r2SCAN gives tetragonal Sr4SnBi (P4/mmm) an electrons per atom (filled shells, Bi 6p) of 4.9 and a band centre from the Fermi level (filled shells, Bi 6p) of -2.68 eV.
r2SCAN gives orthorhombic La3Zn4Sn4 (Immm) an absorption of a small sphere in water (400 to 700 nm) of 12 μm²/μm³ and an absorption of a small sphere in water (700 to 1350 nm) of 4.9 μm²/μm³.
r2SCAN predicts that Cu5Sb (Cmmm) has a bulk modulus of 131 GPa.
r2SCAN gives monoclinic trirubidium hydrogen diselenate (C2/m) a formation energy of -1.38 eV per atom.
r2SCAN gives tetragonal Sr2Mn2CuAs2O2 (I-4m2) a plasma frequency of 2.42 eV, a rms Fermi velocity of 5.25 ×10⁵ m/s, a resistivity times mean free path of 46.1 ×10⁻¹⁶ Ω m², a lowest plasma frequency of 0.60 eV, a highest plasma frequency of 2.93 eV and a resistivity times mean free path along best axis of 31.5 ×10⁻¹⁶ Ω m².
r2SCAN predicts that hexagonal ZrTaAlC (P-6m2) has a calculated band gap with spin-orbit coupling of 0.00 eV.
r2SCAN gives Mg2NiGe2 (C2/m) a reflectance (450 nm) of 53 %, a reflectance (550 nm) of 49 %, a reflectance (633 nm) of 47 % and a reflectance (650 nm) of 48 %.
r2SCAN gives Hf2ZrNi4Ge4 (Immm) a resistivity times mean free path along worst axis of 74.1 ×10⁻¹⁶ Ω m².
r2SCAN+rVV10 predicts that monoclinic Tl2PuSnTe4 (P2/m) has a net magnetic moment of 0.00 μB per atom.
r2SCAN+rVV10 predicts that monoclinic K2SrUSe4 (P2/m) has a mean Bader basin volume (K) of 21.9 Å³, a mean Bader basin volume (Sr) of 19.2 Å³, a mean Bader basin volume (U) of 21.5 Å³ and a mean Bader basin volume (Se) of 40.6 Å³.
r2SCAN predicts that monoclinic Li4AlOsO6 (C2) has an electron mass (along b) of 4.3 m_e, an electron mass (at 4° from a) of 13 m_e and an electron mass (at 4° from the normal to the ab plane) of 40 m_e.
r2SCAN+rVV10 gives tetragonal Ag2MnSiSe4 (I-42m) an energy above hull of 43 meV/atom, a cohesive energy of 3.62 eV/atom and a density of 5.22 g/cm³.